DFT results

Calculations on an H atom (neighbours Zn at 1.78 Å (which has 3 O), Zn at 1.80 Å (3 O); nearest O at 2.45 and 2.48 Å; H at 1.52 Å) at an O vacancy holding two H (charge +1; as two H on metals; the missing O was bonded to 2 Ga and 1 Zn; nearest metals Ga at 2.0 Å, Zn at 2.0 Å, Ga at 2.4 Å, Zn at 3.1 Å and Ga at 3.2 Å) in a-Ga-Zn-O (cation ratio Ga:Zn = 1:1) with LAK on r2SCAN geometries (remark: a learned potential made the glass; the structure isn't a minimum in HSE06; this form is never the stable one in HSE06) yield a ¹H isotropic hyperfine coupling constant of 471 MHz, a ¹H hyperfine coupling tensor principal component (smallest in magnitude) of 464 MHz, a second-strongest principal hyperfine coupling to the hydrogen-1 nucleus of 466 MHz and a ¹H hyperfine coupling tensor principal component (largest in magnitude) of 484 MHz. With CCSD(T)//ωB97X-D3(BJ), we obtain for the dissociative attachment process e + HfFCl2 → Cl + HfFCl⁻ in the gas phase (remark: not checked against measurements) an E_th (thermochemical, 0 K) of 3.93 eV. Calculations on a supported Rh_3 cluster on bare θ-TaN(0001), Ta-terminated (most stable configuration found, no reaction with the surface) with r2SCAN+rVV10 (remark: this method missed its lab check; the program warned about an electronic state; the slab's magnetism may be an artefact) yield a −E_form per atom of the adsorbed cluster, relative to isolated adatoms (positive = stable) of -0.04 eV, a detachment energy of one atom to an isolated adatom of 0.02 eV, an energy per atom relative to the bulk metal of -0.92 eV and an E_b = (E_slab + n E_atom − E_cluster/slab)/n of 6.71 eV. With HSE06 + Boltzmann transport with a constant mean free path, we obtain for InPt2Sc (Fm-3m) (r2SCAN-relaxed structure) (remark: the same calculation in r2SCAN missed its lab check; the lattice has imaginary phonons at 295 K in one or more functionals) a single-band carrier concentration at 295 K from the absolute value of the mean R_H of 5.89 ×10²² cm⁻³ and a carrier Hall mobility normalised to a mean free path of 1 nm at 295 K of 1.06 cm²/(V s). With PBEsol (partly with r2SCAN force constants) + T-matrix and Boltzmann transport, we obtain for Ag on Si's site in diamond cubic Si (Fd-3m) (charge +1, no free-carrier scattering, 1e20 defects/cm³) (remark: the same calculation in r2SCAN missed its lab check on dopants that give free carriers; rough, as its electronic state depends on the k-points; the force constants are rough; sensitive to a small gap between the defect's levels) a mode-averaged phonon-defect scattering rate at ν = 1 THz of 6.4 ns⁻¹, a mode-averaged phonon-defect scattering rate at ν = 1.5 THz of 270 ns⁻¹, a mode-averaged phonon-defect scattering rate at ν = 2 THz of 240 ns⁻¹, a mode-averaged phonon-defect scattering rate at ν = 3 THz of 200 ns⁻¹, a mode-averaged phonon-defect scattering rate at ν = 4 THz of 140 ns⁻¹ and a mode-averaged phonon-defect scattering rate at ν = 6 THz of 120 ns⁻¹. With r2SCAN+rVV10//rev-vdW-DF2, we obtain for the decomposition of surface-bound MoO2F2 to surface-bound MoO2F and fluorine adatom on Mo(111) (remark: the same calculation in rev-vdW-DF2 missed its lab check; no saddle, as the path falls straight to the products) a top of the proposed energy profile, referenced to the adsorbed reactant of 0.26 eV and an apparent barrier along the proposed path, referenced to the gas-phase reactant of -5.95 eV. Calculations on gaseous Co(NMe2)⁻ (quartet, anion of: (dimethylamido)cobalt) with ωB97X-D3(BJ) yield a net Hirshfeld charge on the Co atom of -0.49 e, a Hirshfeld partial charge of the N(CH3)2 ligand of -0.51 e, a Hirshfeld N_α − N_β for the Co atom of 2.88 and a Hirshfeld spin population on the dimethylamido ligand of 0.12. Calculations on Cu-for-W substitution in a freestanding 2H-phase WS2 monolayer with rev-vdW-DF2 (remark: such values missed their lab check) yield an E(-/2-) - E_VBM of 2.15 eV, an E_CBM - E(-/2-) of -0.28 eV and a vacuum-aligned ε(-1/-2) of -3.78 eV. Calculations on the second intermediate in the aqueous cleavage of the Si-O bond of Si(OH)3-OSiH3 (a cluster model of SiO2) by water (helped by NH4⁺) (3 further explicit waters, etchant at 1 mol/L, associative path; at this point: adduct) with ωB97M-V/SMD//B3LYP-D4 yield a Si-O Wiberg bond order (bond to the leaving group) of 0.32, a central Si atomic charge (IAO) of 1.88 e and an IAO charge on the leaving O of -0.85 e. Calculations on the gas-phase reaction Pd(mmp)2 → Pd(mmp) + mmp (mmp: 1-methoxy-2-methyl-2-propoxo) with a collision-limit estimate on PBE0-D3(BJ) (remark: not checked against measurements) yield an upper limit of log10 k∞ (k∞ in s⁻¹) at 200 °C of -10.4, an upper limit of log10 k∞ (k∞ in s⁻¹) at 300 °C of -4.7 and an upper limit of log10 k∞ (k∞ in s⁻¹) at 400 °C of -0.7. Calculations on F incorporated on the O sublattice complexed with a vacant O site (F_O–Va_O) in low quartz (SiO2) (minimum-energy configuration at every charge state) with DFT-HSE06 (remark: the supercell may bias an open shell's anisotropy; not checked against measurements) yield a biaxial strain coefficient of the formation energy, (001) plane, tensile strain positive, charge state q = 0 of 4 meV/%, a strain derivative of the defect formation energy for uniaxial stress along [100] (tensile strain positive), charge state 0, minimum over defect orientations of -18 meV/% and a strain sensitivity of the defect formation energy under [100] uniaxial tensile stress, signed maximum over orientations (q = 0) of 39 meV/%. Calculations on Ca+Ta co-substituted GaN in the zinc blende structure (cation site fractions: Ca 4.17%, Ta 2.08%) (stress-free, Ga45Ca2TaN48 SQS supercell, one configuration) with DFT-r2SCAN (remark: not checked against measurements) yield a lattice parameter a of 4.538 Å. With HSE06-D3(BJ)//r2SCAN+rVV10, we obtain for the reaction Ni* + 2 Cl* → Ni vacancy + NiCl2(g) at a top Ni atom (originally bonded to 5 Cl) on NiCl2(10-14) (1.44 nm² cell) (remark: not checked against measurements) an energy to desorb the etch product of 3.31 eV. Calculations on an F atom (bonded to 3 Cu of the surface; one of 2 alike) of reacted XeF2 (split into Xe (with no bond to the surface) and 2 × F (on Cu)) on adsorbate-free Cu(111) (surface concentration Γ = 1.14 nm⁻²) with r2SCAN ΔSCF on r2SCAN+rVV10 geometries (remark: its lab check passed, but had no case like this; other products may be lower) yield a F 1s binding energy (referenced to the Fermi level, calibrated to one measured line) of 683.06 eV. With DD-PBE0 on HSE06 geometries, we obtain for Ir on Ga's site in InGaZnO4 (P2/m) (Ga and Zn ordered in rows, charge +1, spin 1/2, about Cs symmetry, nucleus: Ir with 5 O at 1.89 to 2.06 Å, part of the defect and with the most spin) (remark: transition-metal guests' couplings missed their lab check; much of the isotropic part may be the PAW potential's error; the PAW potential made test molecules' isotropic parts too large; the orbital term is left out, and may be large; the isotropic part lacks core polarization) an isotropic ¹⁹³Ir hyperfine coupling a of -92.7 MHz. With scalar-relativistic CCSD(T), we obtain for the isolated neutral Na–Ni diatomic system (lowest state found, referenced to the free atoms) (remark: not checked against measurements) a potential energy of interaction with the atoms 0.45 Å apart of 822.8 eV, a potential energy of interaction with the atoms 0.5 Å apart of 599.8 eV, a potential energy of interaction with the atoms 0.6 Å apart of 340.8 eV, a potential energy of interaction with the atoms 0.7 Å apart of 206.8 eV, a potential energy of interaction with the atoms 0.8 Å apart of 128.1 eV and a potential energy of interaction with the atoms 0.9 Å apart of 78.40 eV. With r2SCAN+rVV10, we obtain for the reaction Mo(CO)6 → Mo(CO)5* + CO at a full inhibitor layer of trichloro(propyl)silane (bound by Si(nPr)Cl3 + H* → SiC3H7Cl2* + HCl; 2.6 per nm²), less one molecule per cell, on a-Si3N4 slab terminated by NH2 (4.3 nm⁻²) and NH (4.3 nm⁻²) (1.16 nm² periodic slab model) (remark: one patch of a glass that a learned potential made; the slab has a lower form) a Mo–N distance between the reacting atoms in the transition state of 2.91 Å and a Mo–C distance between the reacting atoms in the transition state of 3.11 Å. Calculations on the dissociation of adsorbed CCCCC into adsorbed CCC and C2 on the Si-terminated NbSi2(10-12) surface with rev-vdW-DF2 (remark: this method missed its lab check; the surface itself rearranges) yield an activation barrier relative to the adsorbed reactant of 1.00 eV. Calculations on interstitial F at the Σ3 (112)[1-10] symmetric tilt grain boundary in RuAl with the CsCl structure (1 solute atom per 0.87 nm²) with DFT-r2SCAN (remark: not checked against measurements; the host has moments that may be an artifact) yield a segregation energy for the energetically preferred site, interstitial solute in bulk RuAl as reference (negative = stable segregation) of -1.40 eV. With DFT-r2SCAN, we obtain for Pd incorporated on the Hf sublattice (Pd_Hf) in monoclinic HfO2 (minimum-energy configuration at every charge state) (remark: not checked against measurements) an E(-/2-) - E_VBM of 1.90 eV, a pressure coefficient of the energy separation from the VBM up to the (-1/-2) level of 10 meV/GPa and a pressure coefficient of E_C − ε(-1/-2) of -4 meV/GPa. With LAK on r2SCAN+rVV10 geometries, we obtain for chlorine-doped 2H-MoSe2 (P63/mmc) at a doping level of 6.7×10²⁰ atoms/cm³ (2.08% Se-site substitution) (layered bulk, neutral dopants in a periodic supercell, undoped r2SCAN+rVV10 lattice parameters, without SOC) (remark: not checked against measurements) a dopant-induced shift of the lowest CBM sublevel of -0.105 eV, a CB-edge spectral weight in the lowest split level of 45 %, a doping-induced shift of the second-lowest level of the split conduction band edge of 0.007 eV and an unfolding weight of the second CBM sublevel in order of increasing energy of 47 %. With rev-vdW-DF2//r2SCAN+rVV10, we obtain for the reaction Al(NMe2)2* + F* → Al vacancy + AlF(NMe2)2(g) at a top Al atom (originally bonded to 5 F) on amorphous AlF3 (1.39 nm² cell) (remark: not checked against measurements; one site of one small amorphous model) an energy to desorb the etch product of 3.97 eV. With optB88-vdW//r2SCAN+rVV10, we obtain for MoO2Cl2 adsorbed on a full inhibitor layer of chlorotrimethylsilane (bound by SiMe3Cl + H* → SiC3H9* + HCl; 2.7 per nm²) on a-Al2O3 with an OH site density of 7.2 sites/nm² (1.11 nm² periodic slab model) (remark: not checked against measurements; one patch of a glass that a learned potential made; the slab has a lower form) an E_ads of the molecule (negative = bound) of -0.71 eV. Calculations on a vacant In site (Va_In) in bixbyite In2O3 (charge +1, spin 1, on the In site with 6 O at a mean 2.19 Å, about C1 symmetry, nucleus: In with 6 O at 2.12 to 2.47 Å, 4.17 Å from the atom with the most spin, mean of 2 alike) with DFT-HSE06 (remark: a lower, rearranged state exists; the state is in doubt) yield a quadrupolar coupling constant C_Q of ¹¹⁵In of 214 MHz, a η of 0.36, a site spin magnetisation (Voronoi-cell integration) of -0.001 electrons, a PAW-sphere s spin population of the atom of -0.001 electrons, a N_p↑ − N_p↓ in the atom's PAW sphere of -0.001 electrons and a d-orbital spin population in the atom's PAW sphere of 0.001 electrons.